Simulation summary

Formula  Symmetry  Case  Theory  Result
YScInN3  No. 5  neutral Sc_{Y} (site 2 of 2), simulation box of 48 atoms  r2SCAN meta-GGA  mean outward shift of the defect site's first shell of neighbours -0.076 Å; largest shift of a host atom 0.080 Å
Y4HfCN4  No. 87  -  PET-OMat-S (machine-learned potential)  elastic Debye temperature 570.2 K